DFT results

ordered Hf0.5Ti0.5GeO4 (Imm2, No. 44), under biaxial strain of +1.5% in the (001) plane / r2SCAN+rVV10 / calculated smallest valence-to-conduction band gap at the same k-point 2.163 eV
tetragonal pentaerythritol (C5H12O4) / SCAN / calculated smallest valence-to-conduction band gap at the same k-point 5.749 eV